Simulation summary

Task: estimate the r²SCAN result for Hg<sub>4</sub>SnSe<sub>3</sub>Te<sub>2</sub> (R3m).
Answer: volume per atom 26.1 Å^3/atom

Task: estimate the rev-vdW-DF2 result for InAuO<sub>2</sub> (P6<sub>3</sub>/mmc).
Answer: volume per atom 15.0 Å^3/atom

Q: What does SG4 give for LiRhF<sub>4</sub> (Cmmm) (remark: without LO-TO splitting)?
A: The highest phonon wavenumber at q = 0 (without LO–TO splitting) is 556 cm-1.

Task: estimate the r²SCAN result for AlP (P4<sub>2</sub>/mnm) (-1.5% biaxial strain in the (100) plane).
Answer: calculated band gap 2.14 eV
Measurements on unstrained AlP (F-43m) find a band gap of 2.45 eV (300 K).

Task: estimate the GGA-PBEsol result for NaAg<sub>2</sub>BiBr<sub>3</sub>Cl<sub>3</sub> (P1).
Answer: CBM effective mass 0.98 m_e

Task: estimate the optB86b-vdW+U result for Ru<sub>2</sub>O<sub>3</sub> (Immm).
Answer: DOS within ~0.2 eV of E<sub>F</sub> 0.819 states/eV per atom

Q: What does PET-OMAD-S (machine-learned potential) give for LaYV<sub>2</sub>O<sub>8</sub> (I-4m2)?
A: The isotropic shear modulus μ (Hill approximation) is 43.46 GPa, the E<sub>Hill</sub> is 115.7 GPa, the maximum zone-centre vibrational frequency of the computational cell is 874.2 cm-1, the mixing energy relative to LaVO<sub>4</sub> and YVO<sub>4</sub> in the I41/amd structure is 18.83 meV/atom, the ν<sub>H</sub> is 0.331 and the polycrystalline longitudinal sound velocity is 6.209 km s⁻¹.

Task: estimate the SevenNet-l3i5 (machine-learned potential) result for BaZrN<sub>2</sub>O<sub>8</sub> (P-3m1).
Answer: bulk modulus K 91 GPa